{"compound": "ReRuFeAl", "space_group": "F4̄3m", "method": "optPBE-vdW", "elastic constant C12 [GPa]": 224.9, "elastic constant C44 [GPa]": 102.1, "largest spin moment on one atom [μB]": 1.568, "Poisson's ratio (Hill average)": 0.417}
{"compound": "CrPd₂Ag", "space_group": "P4/mmm", "method": "rVV10", "elastic constant C12 [GPa]": 90.73, "elastic constant C13 [GPa]": 115.5, "elastic constant C33 [GPa]": 176.2, "elastic constant C44 [GPa]": 84.07, "largest spin moment on one atom [μB]": 3.384, "magnetocrystalline anisotropy (positive for an easy axis) [meV/atom]": 0.018}
{"compound": "CoCuP", "space_group": "F4̄3m", "system": "on the lattice of CoCuAs", "method": "DFT-r2SCAN", "elastic constant C12 [GPa]": 77.40, "elastic constant C44 [GPa]": 62.73, "largest spin moment on one atom [μB]": 1.481, "Poisson's ratio (Hill average)": 0.278, "longitudinal speed of sound in a polycrystal [km/s]": 5.557, "transverse speed of sound in a polycrystal [km/s]": 3.080}
{"compound": "FeRhPd2", "space_group": "P4/mmm", "method": "DFT-r2SCAN", "elastic constant C12 [GPa]": 192.5, "elastic constant C13 [GPa]": 153.6, "elastic constant C33 [GPa]": 277.8, "elastic constant C44 [GPa]": 114.6, "largest spin moment on one atom [μB]": 3.430, "Poisson's ratio (Hill average)": 0.313}
{"compound": "HfZrRuCo", "space_group": "F4̄3m", "method": "DFT-r2SCAN", "elastic constant C12 [GPa]": 113.8, "elastic constant C44 [GPa]": 73.51, "largest spin moment on one atom [μB]": 1.452, "Poisson's ratio (Hill average)": 0.302, "longitudinal speed of sound in a polycrystal [km/s]": 5.041, "transverse speed of sound in a polycrystal [km/s]": 2.684}
{"compound": "TiFe₂Cd", "space_group": "P4/mmm", "method": "rVV10", "remark": "doubtful", "elastic constant C12 [GPa]": 82.40, "elastic constant C13 [GPa]": 123.9, "elastic constant C33 [GPa]": 159.4, "elastic constant C44 [GPa]": 110.1, "largest spin moment on one atom [μB]": 1.574, "magnetocrystalline anisotropy (positive for an easy axis) [meV/atom]": 0.104}
{"compound": "BaPdMnGa", "space_group": "R3m", "method": "DFT-r2SCAN", "elastic constant C12 [GPa]": 43.36, "elastic constant C13 [GPa]": 17.00, "elastic constant C33 [GPa]": 74.19, "elastic constant C44 [GPa]": 7.39, "largest spin moment on one atom [μB]": 4.075, "Poisson's ratio (Hill average)": 0.321}
{"compound": "TiFePt₂", "space_group": "I4/mmm", "method": "DFT-r2SCAN", "elastic constant C12 [GPa]": 191.6, "elastic constant C13 [GPa]": 157.3, "elastic constant C33 [GPa]": 350.4, "elastic constant C44 [GPa]": 126.0, "largest spin moment on one atom [μB]": 3.048, "Poisson's ratio (Hill average)": 0.288}